First-principles data

| crystal | symmetry | theory | remark | result |
|---|---|---|---|---|
| tetragonal Fe$_6$Ni$_2$N | P4/mmm, no. 123 | r2SCAN | the magnetic order is undecided | largest atomic moment 3.14 μB; magnetisation 0.00 T; size of the spin polarisation at Fermi level 0.00 %; lead of parallel spins over the best other order -1 meV per magnetic atom |
| cubic Co$_3$MnN$_4$ | P-43m, no. 215 | r2SCAN | the magnetic order is undecided | largest atomic moment 1.12 μB; magnetisation 0.28 T; size of the spin polarisation at Fermi level 0.00 % |
| monoclinic Nb$_5$Se$_8$ | C2/m, no. 12 | r²SCAN+rVV10 | - | largest atomic moment 0.88 μB; magnetisation 0.00 T; size of the spin polarisation at Fermi level 0.00 %; lead of parallel spins over the best other order -75 meV per magnetic atom |
| monoclinic MgRu | C2, no. 5 | r2SCAN | - | largest atomic moment 0.87 μB; magnetisation 0.00 T; size of the spin polarisation at Fermi level 0.00 %; lead of parallel spins over the best other order -13 meV per magnetic atom |
| orthorhombic GdSI | Pmmn, no. 59 | r²SCAN+rVV10 | - | largest atomic moment 6.97 μB; magnetisation 0.00 T; lead of parallel spins over the best other order -3 meV per magnetic atom |
| monoclinic Ni$_2$Rh$_2$O$_5$ | C2/c, no. 15 | r²SCAN+U | - | largest atomic moment 1.62 μB; magnetisation 0.00 T; lead of parallel spins over the best other order -45 meV per magnetic atom |
| Sc4ZrN2 | Imm2 | r2SCAN | - | largest atomic moment 0.50 μB; magnetisation 0.11 T; size of the spin polarisation at Fermi level 9 %; lead of parallel spins over the best other order 7.9 meV per magnetic atom |
| tetragonal SrCu$_3$O$_4$ | P4/mmm, no. 123 | r²SCAN+U | - | largest atomic moment 0.68 μB; magnetisation 0.00 T; lead of parallel spins over the best other order -115 meV per magnetic atom |
| V3O4 | C2/c | r²SCAN+U | - | largest atomic moment 2.00 μB; magnetisation 0.00 T; lead of parallel spins over the best other order -61 meV per magnetic atom |
| Sr3TaO5 | R-3 | r2SCAN | - | largest atomic moment 0.03 μB |
| triclinic MoAl$_4$C$_3$ | P-1, no. 2 | r2SCAN | the magnetic order is undecided | largest atomic moment 0.28 μB; magnetisation 0.02 T; size of the spin polarisation at Fermi level 7 %; lead of parallel spins over the best other order 0.0 meV per magnetic atom |
| tetragonal Sr$_3$Cr$_2$O$_7$ | I4/mmm, no. 139 | r²SCAN+U | - | largest atomic moment 1.63 μB; magnetisation 0.00 T; lead of parallel spins over the best other order -53 meV per magnetic atom |
| triclinic SrMn$_2$PtTe$_6$ | P1, no. 1 | r2SCAN | - | largest atomic moment 4.29 μB; magnetisation 0.00 T; size of the spin polarisation at Fermi level 4 %; lead of parallel spins over the best other order -331 meV per magnetic atom |
| monoclinic YW$_4$B | C2/m, no. 12 | r2SCAN | the magnetic order is undecided | largest atomic moment 0.09 μB; magnetisation 0.00 T; size of the spin polarisation at Fermi level 0.00 %; lead of parallel spins over the best other order 2 meV per magnetic atom |
| triclinic Ce$_3$EuErN$_5$ | P-1, no. 2 | r2SCAN | 4f moments left out; the magnetic order is undecided | largest atomic moment 6.49 μB; magnetisation 0.00 T; size of the spin polarisation at Fermi level 0.00 %; lead of parallel spins over the best other order -4 meV per magnetic atom |
| NiMoO3 | Cmcm | r²SCAN+U | - | largest atomic moment 1.67 μB; magnetisation 0.00 T; lead of parallel spins over the best other order -103 meV per magnetic atom |
| tetragonal potassium copper trichloride (KCuCl$_3$) | P4$_2$/mbc, no. 135 | r²SCAN+U | - | largest atomic moment 0.49 μB; magnetisation 0.00 T; lead of parallel spins over the best other order -120 meV per magnetic atom |
| YFe2SiC | Cmcm | r2SCAN | - | largest atomic moment 1.85 μB; magnetisation 0.00 T; size of the spin polarisation at Fermi level 0.00 %; lead of parallel spins over the best other order -119 meV per magnetic atom |
| trigonal CrTiSe$_2$ | P-3m1, no. 164 | r2SCAN | - | largest atomic moment 3.62 μB; magnetisation 0.00 T; size of the spin polarisation at Fermi level 0.00 %; lead of parallel spins over the best other order -13 meV per magnetic atom |
| KNi2O4 | P21/m | r²SCAN+U | the magnetic order is undecided | largest atomic moment 0.94 μB; magnetisation 0.13 T; lead of parallel spins over the best other order 0.0 meV per magnetic atom |
| tetragonal Ru$_2$VO$_6$ | P4$_2$/mnm, no. 136 | r²SCAN+U | the magnetic order is undecided | largest atomic moment 0.93 μB; magnetisation 0.13 T; size of the spin polarisation at Fermi level 69 %; lead of parallel spins over the best other order -97 meV per magnetic atom |
| rhombohedral NiFeAl$_2$S$_5$ | R3m, no. 160 | r²SCAN+rVV10 | - | largest atomic moment 3.34 μB; magnetisation 0.14 T; lead of parallel spins over the best other order -140 meV per magnetic atom |
| FeCoAu2 | P4/nmm | r2SCAN | the magnetic order is undecided | largest atomic moment 3.17 μB; magnetisation 0.97 T; size of the spin polarisation at Fermi level 19 %; lead of parallel spins over the best other order 0.0 meV per magnetic atom |
| CoAg6Sn | R-3m | r2SCAN | - | largest atomic moment 2.00 μB; magnetisation 0.00 T; size of the spin polarisation at Fermi level 0.00 %; lead of parallel spins over the best other order -6 meV per magnetic atom |